Computed values

crystal & symmetry & case & theory & remark & mean electron effective mass [m_e] \\
\hline
Au$_{2}$BaF$_{2}$S$_{2}$Sr & P4mm & - & DFT (r2SCAN) & - & 0.38 \\
Na2HgMnCl6 & R3 & - & vdW-DF-cx & doubtful & 0.51 \\
AgF$_{6}$RbSi & P312 & - & hybrid DFT (HSE06) & - & 0.68 \\
Al$_{3}$Ga$_{5}$Se$_{5}$Te$_{3}$ & P3m1 & at 1 GPa & GLLB-SC & - & 0.48 \\
NiO$_{6}$SSr & P312 & +0.5% biaxial strain in the (0001) plane & DFT (r2SCAN) & - & 2.81 \\
As$_{3}$SbSe$_{6}$ & P2$_{1}$/m & +1.6% uniaxial strain along [100], other dimensions held & r²SCAN+D3(BJ) & - & 0.24 \\
CO$_{2}$-III & Cmce & +1.2% uniaxial strain along [100] & PBEsol+D3 & doubtful: the differences between the cells may be largely numerical noise or rounding & 1.65 \\
spinel CdIn$_{2}$O$_{4}$ & Fd-3m & at 4 GPa & DFT-LDA & - & 0.17 \\
AlO$_{8}$RbSe$_{2}$ & P-3m1 & at 12 GPa & mBJ & - & 0.62 \\
Cl$_{2}$O$_{2}$S & Fdd2 & at 2 GPa & r²SCAN+rVV10 & - & 1.58 \\
ordered CaI$_{1.5}$Br$_{0.5}$ & P-3m1 & - & r²SCAN-L & doubtful & 0.46 \\
Al$_{7}$Bi$_{3}$P$_{2}$Sb$_{2}$ & Cm & - & DFT (r2SCAN) & - & 0.14 \\